Calculated properties

Task: estimate the HSE06 result for monoclinic AlFeO4 (space group P2_1/c, #14) (remark: not the ground state).
Answer: highest spin moment of any atom 2.621 μB

Q: What does PBEsol give for tetragonal Co9CrSc2 (space group P4/mmm, #123) (remark: doubtful)?
A: The total magnetic moment per atom is 0.66 μ_B/atom.

Task: estimate the EAM (force field) result for cubic Al7Ti (space group Fm-3m, #225) (+2% (001) biaxial strain).
Answer: average volume per atom 16.8 Å^3/atom

Task: estimate the r²SCAN result for Na2AgAuTe2 (space group Ama2).
Answer: E_form -0.61 eV per atom

In experiments on GdC2 (I4/mmm), the formation enthalpy is -25 kcal/mol, or -0.361 eV/atom (298 K).
Task: estimate the r²SCAN result for monoclinic GdC2 (space group C2/m, #12).
Answer: E_form -0.40 eV per atom

Task: estimate the PET-OMAD-S (machine-learned potential) result for cubic HfBi12O20 (space group I23, #197) (+3.6% (001) biaxial strain).
Answer: strain-induced change in total energy 15.53 meV/atom and direction-averaged in-plane stress σ_ip (positive for tension) 3.930 GPa

Task: estimate the r²SCAN result for orthorhombic Co5Ge3 (space group Cmmm, #65) (-1.2% (010) biaxial strain).
Answer: computed E_g 0.00 eV

Q: What does PBEsol give for tetragonal Ru3NbTa2 (space group P4/mmm, #123) (external pressure of 5 GPa)?
A: The average volume per atom is 15.3 Å^3/atom.